{"compound": "Ce2Nd2O7", "space_group": "Fd-3m", "method": "r²SCAN+rVV10", "mass per unit volume [g cm⁻³]": 6.72, "energy relative to the most stable decomposition products [meV per atom]": 65}
{"compound": "orthorhombic Ca3Pt2P3", "space_group": "Cmcm", "method": "DFT-r2SCAN", "mass per unit volume [g cm⁻³]": 6.18, "energy relative to the most stable decomposition products [meV per atom]": 49, "cohesive energy of the solid [eV atom⁻¹]": 4.71, "electronic density of states at the Fermi level N(EF) [per eV per atom]": 0.25}
{"compound": "trigonal Pb5Bi2S8", "space_group": "P-3m1", "method": "r²SCAN+rVV10", "mass per unit volume [g cm⁻³]": 7.24, "energy relative to the most stable decomposition products [meV per atom]": 16, "cohesive energy of the solid [eV atom⁻¹]": 3.60}
{"compound": "RhCuAl2", "space_group": "Fm-3m", "method": "DFT-r2SCAN", "mass per unit volume [g cm⁻³]": 6.96, "energy relative to the most stable decomposition products [meV per atom]": 80, "cohesive energy of the solid [eV atom⁻¹]": 4.80, "electronic density of states at the Fermi level N(EF) [per eV per atom]": 0.33}
{"compound": "cubic K3BiSe3", "space_group": "P213", "method": "r²SCAN+rVV10", "mass per unit volume [g cm⁻³]": 4.12, "energy relative to the most stable decomposition products [meV per atom]": -43, "cohesive energy of the solid [eV atom⁻¹]": 3.04}
{"compound": "CaFe2(PO4)2", "space_group": "P21/c", "method": "r²SCAN+U", "mass per unit volume [g cm⁻³]": 3.73, "energy relative to the most stable decomposition products [meV per atom]": 7}
{"compound": "ThCu2P2", "space_group": "P-3m1", "method": "DFT-r2SCAN", "mass per unit volume [g cm⁻³]": 7.74, "energy relative to the most stable decomposition products [meV per atom]": 27, "cohesive energy of the solid [eV atom⁻¹]": 4.98}
{"compound": "monoclinic TlNbO4", "space_group": "P2/c", "method": "DFT-r2SCAN", "mass per unit volume [g cm⁻³]": 7.80, "energy relative to the most stable decomposition products [meV per atom]": -28, "cohesive energy of the solid [eV atom⁻¹]": 5.35}
{"compound": "Li3Nd3W2O12", "space_group": "Ia-3d", "method": "DFT-r2SCAN", "mass per unit volume [g cm⁻³]": 6.91, "energy relative to the most stable decomposition products [meV per atom]": -19}
{"compound": "tetragonal SmCo9Si4", "space_group": "I4/mcm", "method": "DFT-r2SCAN", "mass per unit volume [g cm⁻³]": 7.74, "energy relative to the most stable decomposition products [meV per atom]": -2, "electronic density of states at the Fermi level N(EF) [per eV per atom]": 0.35, "experiment": "density 7.553 g/cm³ (Ce2Ni17Si9 type, powder, X-ray density, X-ray Rietveld refinement)"}
{"compound": "tetragonal ScTi2Rh2", "space_group": "I4/mmm", "method": "DFT-r2SCAN", "mass per unit volume [g cm⁻³]": 6.35, "energy relative to the most stable decomposition products [meV per atom]": 222, "cohesive energy of the solid [eV atom⁻¹]": 5.46, "electronic density of states at the Fermi level N(EF) [per eV per atom]": 1.11}
{"compound": "cubic ordered CdTe0.25S0.75", "space_group": "P-43m", "method": "DFT-r2SCAN", "mass per unit volume [g cm⁻³]": 5.07, "energy relative to the most stable decomposition products [meV per atom]": 34, "cohesive energy of the solid [eV atom⁻¹]": 2.64}
{"compound": "trigonal Bi4HgSe7", "space_group": "P-3m1", "method": "r²SCAN+rVV10", "mass per unit volume [g cm⁻³]": 7.85, "energy relative to the most stable decomposition products [meV per atom]": 21, "cohesive energy of the solid [eV atom⁻¹]": 2.88}
{"compound": "monoclinic Ba2CdBr6", "space_group": "P21/c", "method": "DFT-r2SCAN", "mass per unit volume [g cm⁻³]": 4.72, "energy relative to the most stable decomposition products [meV per atom]": 6, "cohesive energy of the solid [eV atom⁻¹]": 3.51}
{"compound": "orthorhombic Cs3In2Bi2", "space_group": "Immm", "method": "r²SCAN+rVV10", "mass per unit volume [g cm⁻³]": 5.33, "energy relative to the most stable decomposition products [meV per atom]": 45, "cohesive energy of the solid [eV atom⁻¹]": 2.26, "electronic density of states at the Fermi level N(EF) [per eV per atom]": 0.34}
{"compound": "trigonal Sn2Sb2Te5", "space_group": "P-3m1", "method": "vdW-DF-cx", "mass per unit volume [g cm⁻³]": 6.53, "energy relative to the most stable decomposition products [meV per atom]": 2}
{"compound": "Li4Ba3Bi4", "space_group": "Immm", "method": "r²SCAN+rVV10", "mass per unit volume [g cm⁻³]": 6.39, "energy relative to the most stable decomposition products [meV per atom]": -9, "cohesive energy of the solid [eV atom⁻¹]": 3.07, "electronic density of states at the Fermi level N(EF) [per eV per atom]": 0.14}
{"compound": "Y16NiW7O48", "space_group": "P1", "method": "DFT-r2SCAN", "mass per unit volume [g cm⁻³]": 6.31, "energy relative to the most stable decomposition products [meV per atom]": 45, "cohesive energy of the solid [eV atom⁻¹]": 6.82}
{"compound": "orthorhombic Hf3ZrN", "space_group": "Pmn21", "method": "DFT-r2SCAN", "mass per unit volume [g cm⁻³]": 11.37, "energy relative to the most stable decomposition products [meV per atom]": 9, "cohesive energy of the solid [eV atom⁻¹]": 6.75, "electronic density of states at the Fermi level N(EF) [per eV per atom]": 0.50}
{"compound": "HfCoIn", "space_group": "Cmcm", "method": "DFT-r2SCAN", "mass per unit volume [g cm⁻³]": 10.67, "energy relative to the most stable decomposition products [meV per atom]": 69, "cohesive energy of the solid [eV atom⁻¹]": 4.76, "electronic density of states at the Fermi level N(EF) [per eV per atom]": 0.38}
{"compound": "orthorhombic Eu3Rh", "space_group": "Pnma", "method": "DFT-r2SCAN", "mass per unit volume [g cm⁻³]": 7.52, "energy relative to the most stable decomposition products [meV per atom]": -3, "cohesive energy of the solid [eV atom⁻¹]": 3.33, "electronic density of states at the Fermi level N(EF) [per eV per atom]": 0.91}
{"compound": "trigonal ordered CdSe0.8S0.2", "space_group": "P3m1", "method": "r²SCAN+rVV10", "mass per unit volume [g cm⁻³]": 5.45, "energy relative to the most stable decomposition products [meV per atom]": 5, "cohesive energy of the solid [eV atom⁻¹]": 2.79}
{"compound": "Ac4GeSe3", "space_group": "I4/mmm", "method": "r²SCAN+rVV10", "mass per unit volume [g cm⁻³]": 7.86, "energy relative to the most stable decomposition products [meV per atom]": -4, "cohesive energy of the solid [eV atom⁻¹]": 5.38, "electronic density of states at the Fermi level N(EF) [per eV per atom]": 0.37}
{"compound": "trigonal AgNb2S4", "space_group": "P3m1", "method": "r²SCAN+rVV10", "mass per unit volume [g cm⁻³]": 5.32, "energy relative to the most stable decomposition products [meV per atom]": 12, "cohesive energy of the solid [eV atom⁻¹]": 5.21, "electronic density of states at the Fermi level N(EF) [per eV per atom]": 0.38}